[DFT (PBEsol)] antiperovskite Co3FeN: calculated band gap = 0.00 eV
[HSE06 hybrid DFT] Cd2MgO5Zn2 in C222, no. 21: calculated band gap = 2.04 eV
[evGW0@r²SCAN] Cs2F6InNa double perovskite: calculated band gap = 9.84 eV
[HSEsol] Ni3Sn4 in C2/m, no. 12, -2.4% axial strain in the [100] direction: calculated band gap = 0.00 eV; vs lab value: unstrained Ni3Sn4 (C2/m): band gap 0 eV (metallic, no gap)